DFT results

r²SCAN+rVV10 on rescaled r²SCAN geometries run on NTa2 (space group P-31m, No. 162), He_i, a further low-energy site, He surrounded by 4 Ta and 3 N, offset 1.44 Å from the closest undisplaced Ta position (remark: not checked against measurements) finished: energy above the r2SCAN ground-state configuration (He coordinated by 3 Ta and 3 N, ZPE not included) = 0.23 eV
DFT (r2SCAN) run on CTa2 (space group P-3m1, No. 164), Cl_i, other low-energy geometry: Cl_C with the ejected host C off-lattice, Cl–Ta coordination number 6, Cl offset 0.01 Å from the nearest ideal C site (remark: not checked against measurements; the lowest interstitial has a host atom off its site, which may take a high barrier to reach) finished: ΔE vs. r2SCAN ground-state site (Cl coordinated by 6 Ta, off-site host C), excl. ZPE = 0.03 eV
RPBE on rescaled r²SCAN geometries run on MoN (space group Pnma), interstitial B, another low site, B next to 3 N, 1.65 Å from the nearest ideal N site (remark: not checked against measurements) finished: E − E_min, E_min being r2SCAN's most stable B site (1 N neighbours, host N off its ideal sites), without zero-point correction = 0.20 eV
RPBE on rescaled r²SCAN geometries run on Al3Ni2 (space group P-3m1, No. 164), I_i, competing low-energy geometry, I_Al plus the kicked-out Al in an off-lattice position, I coordination: 5 Ni + 6 Al, d(I–nearest ideal Al site) = 0.28 Å (remark: not checked against measurements; the lowest interstitial has a host atom off its site, which may take a high barrier to reach) finished: E − E_ref (no ZPE, ref. = most stable site in r2SCAN, with I adjacent to 6 Ni + 6 Al and host Al moved off-lattice) = 0.08 eV
RPBE on rescaled r²SCAN geometries run on RhSi (space group Pnma, No. 62), Br_i, competing low-energy geometry, Br_Si plus the kicked-out Si in an off-lattice position, Br coordination: 6 Rh + 3 Si, d(Br–nearest ideal Si site) = 0.09 Å (remark: not checked against measurements; the lowest interstitial has a host atom off its site, which may take a high barrier to reach; the small cell strains the interstitial, raising its energy) finished: E − E_ref (no ZPE, ref. = most stable site in r2SCAN, with Br adjacent to 6 Rh + 4 Si and host Si moved off-lattice) = 0.05 eV
PBEsol on rescaled r²SCAN geometries run on AlN2Ti (space group I4_1/amd, No. 141), I_i, another low-energy site, I kicks out an N and takes its site, I next to 3 Al, 3 Ti and 11 N, host N displaced off lattice sites, 0.10 Å from the nearest ideal N site (remark: not checked against measurements; the small cell strains the interstitial, raising its energy) finished: E − E_min(r2SCAN), E_min at the site with I next to 3 Al, 3 Ti, 11 N and host N displaced off the lattice sites, without ZPE = 0.10 eV